Calculated properties

Q: What does DD-r2SCANH give for PF3 (P63, #173) (at 2 GPa)?
A: The calculated energy gap is 10.38 eV.